At the optB88-vdW//rev-vdW-DF2 level, the reaction Ru(EtCp)* + H* → Ru* + EtCpH* on Ru(10-11) (EtCpH: 1-ethylcyclopentadiene) (remark: the same calculation in rev-vdW-DF2 missed its lab check; the saddle is only one stage's, and another may be higher; DFT didn't follow the whole path) shows an activation barrier with respect to the separately adsorbed reactants of 2.30 eV.